Crystal; Symmetry; System; Method; Remark; Result
tetragonal Fe4IrMnSi2; P-4m2; -; PET-OMat-S (machine-learned potential); without LO-TO splitting; highest zone-center phonon 341 cm⁻¹
tetragonal NiPd2Fe; P4/mmm; biaxially strained by -1% in the (001) plane; optB88-vdW+SOC; -; "density of states within about 0.2 eV of the Fermi level 0.914 states/eV per atom; largest spin moment on one atom 3.079 μB; largest orbital moment on one atom, in size 0.071 μB"
monoclinic Mg6TeSe5; C2/m; -; PBEsol; -; computed smallest direct gap 0.997 eV
tetragonal ordered Ge0.5Si2.5N4; I-4; -; evGW0@r2SCAN; -; computed band gap 5.81 eV
TiPd2; I4/mmm; -3% uniaxial strain along [100]; HSE06; -; computed band gap 0.00 eV
cubic antiperovskite Sr3SnO; -; biaxially strained by -1% in the (001) plane; PBEsol; -; "reflectance at 589 nm 39.38 %; refractive index at 589 nm 3.382; extinction coefficient at 589 nm 1.764; refractive index at 193 nm 0.875; extinction coefficient at 193 nm 1.401"
rhombohedral CuNCO; R-3; -; r2SCAN+D3(BJ); -; computed smallest direct gap 3.054 eV
trigonal RbNiO6I; P312; at 4.5 gigapascals; HSE06+BSE; -; median energy of the optical transitions 5.319 eV